Simulation summary

crystal; symmetry; case; theory; remark; result; lab value
Al4CuRu; P4/nmm, no. 129; (100) facet, film 8.3 angstroms in thickness; DFT (PBE); -; work function 4.14 eV; -
GaAu; Pnma, no. 62; (001) facet, film 9.5 angstroms in thickness; DFT (PBE); -; average DOS within approximately ±0.2 eV of the Fermi level 0.365 states/eV per atom; -
Ag2Cu2Al; R3m; (11-20) surface, 8.4 Å film; DFT (PBE); doubtful: it includes the strain energy of another functional's geometry; surface energy γ 0.94 J/m²; -
antiperovskite CdNi3C; -; Ga incorporated on the Cd sublattice (GaCd), 1-in-8 replacement; DFT (PBEsol); -; substitutional energy -0.99 eV; -
rhombohedral GeSe; R3m, no. 160; -; HSE06@PBE; -; calculated band gap 0.58 eV; GeSe (orthorhombic, Pnma): band gap 1.16 eV
NiCo2Fe3; Cmmm, no. 65; (010) facet, film 5.8 angstroms in thickness; RPBE; -; "average DOS within approximately ±0.2 eV of the Fermi level 1.003 states/eV per atom; near-EF spin polarization -74.91 %; max. atomic spin moment ms 3.006 μB"; -
Hf2N2ClBr; R3m; sheet, 3 layers; HSE03; doubtful; EA 3.92 eV; -
pyrite-type RuS2; -; Br incorporated on the S sublattice (BrS), 1-in-16 replacement; DFT (r2SCAN); -; "lattice parameter a 5.668 Å; average distance from the dopant site to its 4 nearest neighbors 2.483 Å; change in average atomic volume 2.025 %"; -
A15 Cr3Si; -; Al incorporated on the Si sublattice (AlSi), 1-in-8 replacement; DFT (PBE); -; average DOS within approximately ±0.4 eV of the Fermi level 0.688 states/eV per atom; -
TaFeSn2O6; Fm-3m, no. 225; -; DFT (PBEsol); not the ground state; "average DOS within approximately ±0.4 eV of the Fermi level 0.186 states/eV per atom; near-EF spin polarization -6.13 %; max. atomic spin moment ms 3.947 μB"; -
Cd2HgSeTe2; I-4m2, no. 119; (100) facet, film 4.6 angstroms in thickness; DFT (PBE); -; surface energy γ 0.14 J/m²; -
Zn2CdS3; Cmc21; (100) surface, 5.9 Å film; DFT (PBE); -; surface energy γ 0.36 J/m²; -
GeSb2S4; R3m, no. 160; I incorporated on the S sublattice (IS) (site 2 of 4), 1-in-16 replacement; rev-vdW-DF2; -; "calculated max. energy gap near EF 0.207 eV; calculated gap between the highest occupied and lowest unoccupied levels 0.000 eV"; -
LiNa2N3O6; Imm2, no. 44; -; DFT (PBEsol); -; electron effective mass m* 4.32 m_0; -
spinel Hf3N4; -; neutral Hf vacancy (VHf) (6-fold site), 28-site supercell, μ_N at the N-rich limit; DFT (PBE); doubtful: it includes the strain energy of another functional's geometry; E_form 6.86 eV; -
ordered Ga0.5Al1.5O3; R3, no. 146; Si incorporated on the Ga sublattice (SiGa), 1-in-4 replacement; DFT (PBE); doubtful: it includes the strain energy of another functional's geometry; substitutional energy 1.44 eV; -
TiGeO4; P2_1/c, no. 14; (001) facet, film 4.9 angstroms in thickness; TPSS; -; calculated lowest direct band-gap energy E_dir 2.727 eV; -
MoNbS3Se; P3m1, no. 156; Te incorporated on the S sublattice (TeS) (site 2 of 3), 1-in-12 replacement; PBE+D3(BJ); doubtful; average DOS within approximately ±0.4 eV of the Fermi level 0.415 states/eV per atom; -
ordered Cd0.5Zn0.5S; P3m1, no. 156; (11-20) facet, film 5.9 angstroms in thickness; DFT (PBEsol); -; E_vac − E_VBM 6.13 eV; -
AlGaIn2Sb4; R3m, no. 160; (11-20) facet, film 4.6 angstroms in thickness; revPBE; -; E_vac − E_VBM 4.71 eV; -
ordered Ga0.75Al0.25Sb; Pm, no. 6; neutral Al-on-Ga antisite defect (AlGa) (site 2 of 6), 32 atoms per supercell, pure elements as reference; DFT-LDA; doubtful: it includes the strain energy of another functional's geometry; E_form -0.09 eV; -
ordered Ge0.5Si0.5O2; P2_1, no. 4; -; DFT (PBEsol); -; atomic volume 15.6 Å³ per atom; -
α-Bi; -; (0001) facet, film 11.6 angstroms in thickness; DFT-LDA; -; average DOS within approximately ±0.2 eV of the Fermi level 0.136 states/eV per atom; -
β-Si3N4; -; (0001) facet, film 4.4 angstroms in thickness; PBE0@PBE; -; E_vac − E_VBM 7.13 eV; -